Computed values

When MgAl3PTe4 [P1] is calculated with r2SCAN, the bulk modulus is 39 GPa. We ran HSE06 on ordered CuIn0.5Ga0.5O2 [P-3m1] and found that its calculated least direct gap is 3.02 eV, its density is 6.32 g/cm³ and its energy above competing phases is 53 meV/atom. When the YBiSc2S6(0001) surface [R3] is calculated with r2SCAN, the surface energy is 0.48 J/m2. We ran r2SCAN+rVV10 on PbLa3Sb4Se4S8 [P1] and found that its formation energy is -1.12 eV/atom. When the neutral V_{Y} defect in Y9Co8Al7 [Pm] (at the Y-rich extreme) is calculated with r2SCAN, the formation energy is 1.19 eV. We ran r2SCAN+rVV10 on the Cs2TeF4(100) surface [P4/mmm] (remark: may be polar) and found that its surface energy is 0.55 J/m2. We ran r2SCAN on the orthorhombic antiperovskite Ba3GeO(100) surface and found that its ionization potential is 1.70 eV. We ran r2SCAN on Ca2YPt2 [R-3] and found that its calculated band gap is 0.00 eV. When RbGdSi(CN2)4 [I-4] is calculated with PBEsol, at the ground state's structure, the estimated depth of Ce³⁺'s 5d level below the conduction band is 0.88 eV. When Ti4Sb2Se3S8 [P3] is calculated with r2SCAN+rVV10, the magnetic moment is 0.00 μB/atom. We ran r2SCAN+U on BiFeO2(O2) [P2/c] and found that its magnetic moment is 0.00 μB/atom. We ran r2SCAN on a neutral N vacancy in NaSr14B5N15 [P4/m] and found that its change of the net moment by a vacancy is -0.93 μB. We ran r2SCAN on HfTaNbC3 [C2/c] and found that its density is 11.69 g/cm³, its energy above competing phases is 4 meV/atom, its cohesive energy is 8.10 eV/atom and its states at Fermi level is 0.27 per eV per atom. When the (110) surface of Na3SeF [P4/mbm] is calculated with r2SCAN, the surface energy is 0.43 J/m2. When ordered MgHf0.5Zr2Ti0.5N4 [I4/mmm] is calculated with r2SCAN, the magnetic moment is 0.03 μB/atom. We ran HSE06 on MgMnO3 [R3c] and found that its calculated band gap is 2.35 eV. We ran r2SCAN+rVV10 on the LaCu3S3(010) surface [Pnma] and found that its surface energy is 0.83 J/m2. We ran r2SCANh on a neutral O vacancy in Na9Ag3BiNb3O16 [R3m] (O-rich) and found that its formation energy is 2.07 eV. We ran r2SCAN on HgAl8B14 [P-6m2] and found that its formation energy is -0.01 eV/atom. When NaHg [Pm-3m] is calculated with r2SCAN, the density is 7.47 g/cm³, the energy above competing phases is 14 meV/atom, the cohesive energy is 1.02 eV/atom and the states at Fermi level is 0.42 per eV per atom. We ran r2SCAN on KNiGa4Ge2 [P4/mmm] and found that its magnetic moment is 0.00 μB/atom. We ran r2SCAN on the Ca3Sc3AlSi2(001) surface [Fmmm] and found that its work function is 2.28 eV. When nitratine (nitrate of soda) [R-3c] is calculated with r2SCAN+rVV10, the density is 2.38 g/cm³, the energy above competing phases is -255 meV/atom and the cohesive energy is 3.95 eV/atom. As measured, it has a density of 2.261 g/cm³ (soda-niter) and a cohesive energy of 1795.4 kJ/mol (enthalpy of atomisation at 298.15 K). When ferberite (FeWO4) [P2/c] is calculated with r2SCAN+U, the overpotential of oxygen evolution is 1.24 V, the free energy of the step from OH to O is 2.47 eV, the free energy of adsorbed OH is 0.79 eV and the distance from 1.6 eV of the free energy of the step from OH to O is 0.87 eV. When hafnium germanate [I41/amd] is calculated with r2SCAN, the static dielectric constant is 13.6. When PtGa [Pnma] is calculated with r2SCAN, the volume is 16.7 Å³/atom. When Mg8AlSi7As16 [P-4] is calculated with r2SCAN, the bulk modulus is 64 GPa. We ran r2SCAN on Li2CaMgAl2N4 [Pc] and found that its density is 2.93 g/cm³, its energy above competing phases is 42 meV/atom and its cohesive energy is 4.47 eV/atom. When calcium monoaluminate [P21/m] is calculated with an estimate of Ce³⁺'s light (r2SCAN+U ΔSCF and a learned potential's force constants, scaled to measurement), the estimated energy of Ce³⁺'s 5d-4f emission is 3.04 eV. When the CoRuSbTe3(010) surface [P21] (non-spin-polarized) is calculated with r2SCAN+rVV10, the surface energy is 1.00 J/m2. When the Ba2CaMoO6(001) surface [I4/m] is calculated with r2SCAN+rVV10, the surface energy is 1.18 J/m2. When the LiSr6La2V3O16(001) surface [P-1] (on: anion) is calculated with r2SCAN+U, the adsorption energy of CH3 on an anion is 0.18 eV.